Formula & Symmetry & System & Theory & Substitution energy [eV] \\
\hline
ZrMo2O8 & C2/c & Ta substituting for Zr, 1 in 4 & r2SCAN meta-GGA & 2.58 \\